DFT results

1. CaCdSi$_2$N$_4$ (No. 82): SevenNet-0 (machine-learned potential) V/N 12 Å³ per atom
2. NaLaAuAs (No. 216): DFT (PBEsol) G$_H$ 24.85 GPa, polycrystalline Young's modulus (Hill) 65.66 GPa, elastic stiffness c11 104.8 GPa, elastic stiffness c12 39.39 GPa, elastic stiffness c44 20.65 GPa
3. CoBiS (Pmn21): hybrid DFT (HSE06) V/N 18 Å³ per atom
4. CaFe$_2$Si$_2$ (No. 139), under uniaxial strain of +2% in the [100] direction: DFT (PBEsol) V/N 15 Å³ per atom
5. Ca$_3$CdO$_4$ (No. 47), -1.5% (001) biaxial strain, out-of-plane dimension fixed: DFT (PBEsol) lowest optical-branch frequency at the BZ center (negative for an imaginary mode) 110.7 cm^-1, average ε$_∞$ 4.344, isotropically averaged refractive index n(λ → ∞) 2.084
6. Sr$_3$Ag$_2$Mg$_2$P$_4$ (No. 164), -1% biaxial strain parallel to (10$\bar{1}$0): DFT (r2SCAN) c 15.42 Å, mass density 4.271 g cm⁻³, average nearest-neighbor distance ⟨d$_{NN}$⟩ 2.727 Å, shortest center-to-vertex distance in the Sr coordination polyhedron 3.136 Å, largest Sr–ligand distance in the first coordination shell 3.665 Å, out-of-plane strain ε$_⊥$ for the (10$\bar{1}$0) orientation 0.545 %
7. Hf$_2$NiS$_4$ (No. 8): AM05+U (remark: doubtful: the gap is so narrow that the bands may be inverted) CBM effective mass 0.58 m_0
8. Y$_2$MoO$_6$ (No. 121): DFT (PBEsol) (remark: doubtful) hole effective mass (harmonic mean over directions) 2.375 m_0